Formula & Symmetry & Case & Functional & Remark & Result \\
\hline
Y6Rh2Al5InGe4 & Amm2 & - & MS-B86bl & - & density of states within about 0.4 eV of the Fermi level 0.304 states/eV per atom \\
In2PAs & P-6m2 & - & SCAN+rVV10 & - & density of states within about 0.4 eV of the Fermi level 0.352 states/eV per atom \\
In5GaP2As4 & P4mm & - & r2SCAN & - & density of states within about 0.4 eV of the Fermi level 0.456 states/eV per atom \\
C₁₀H₆Br₂AgI₄N₂ & P1̄, #2 & at the lattice parameters of C₁₀H₆Br₂CuI₄N₂ & PBEsol+D3(BJ) & doubtful: a missing or small moment may come from starting with too little spin, or none & density of states within about 0.4 eV of the Fermi level 0.113 states/eV per atom \\
Cr₃GaC₂ & P6₃/mmc, #194 & [112̄0] axis strained by +1%, remaining dimensions unchanged & HSE06 & - & density of states within about 0.4 eV of the Fermi level 0.275 states/eV per atom; spin polarisation near the Fermi level 22.96 %; largest spin moment on one atom 2.194 μB \\
VCo₄Ge₆ & I4̄2m, #121 & - & r2SCAN & doubtful: the average over energy may be far from the value at the Fermi level itself, and can even change the other way & density of states within about 0.4 eV of the Fermi level 0.483 states/eV per atom \\
Ti₈AgPdZn₂ & I4/mmm, #139 & - & r²SCAN-L & - & density of states within about 0.4 eV of the Fermi level 0.741 states/eV per atom \\
MoPt₂Cd & P4/mmm, #123 & - & HSE06 & - & density of states within about 0.4 eV of the Fermi level 0.431 states/eV per atom \\
HfTiIr4Zn2 & I-4m2 & -0.8% biaxial strain in the (001) plane & GAM & - & density of states within about 0.4 eV of the Fermi level 0.363 states/eV per atom \\
Fe₂CoPd₉ & P4/mmm, #123 & [001], [100] shear strain component = +6.75% & r2SCAN & - & density of states within about 0.4 eV of the Fermi level 0.783 states/eV per atom; spin polarisation near the Fermi level -50.07 %; largest spin moment on one atom 3.473 μB \\
Mn₂Cr₃GaS₈ & R3̄m, #166 & - & rev-vdW-DF2 & not the ground state & density of states within about 0.4 eV of the Fermi level 0.242 states/eV per atom; spin polarisation near the Fermi level 53.89 %; largest spin moment on one atom 4.049 μB \\
HfCoSi & Pnma & +1% biaxial strain in the (010) plane & rMS-RPBEl & - & density of states within about 0.4 eV of the Fermi level 0.651 states/eV per atom \\
ordered Sr₀.₅Ca₁.₅RuGa & Cm, #8 & [010], [100] shear strain component = +3.38% & r2SCAN & - & density of states within about 0.4 eV of the Fermi level 0.639 states/eV per atom; energy relative to the unstrained cell 2.022 meV/atom; shear stress 0.609 GPa \\
Fe₈Co₃Pt₂Ni₃ & Amm2, #38 & under biaxial strain of +0.8% in the (100) plane & r2SCAN & - & density of states within about 0.4 eV of the Fermi level 0.749 states/eV per atom; spin polarisation near the Fermi level -63.41 %; largest spin moment on one atom 3.023 μB \\
TaTi₃Se₆Te₂ & P6̄m2, #187 & - & OFR2 & - & density of states within about 0.4 eV of the Fermi level 0.648 states/eV per atom \\
γ-brass Cu₉In₄ & - & 7.5 GPa & MN12-SX & - & density of states within about 0.4 eV of the Fermi level 0.138 states/eV per atom \\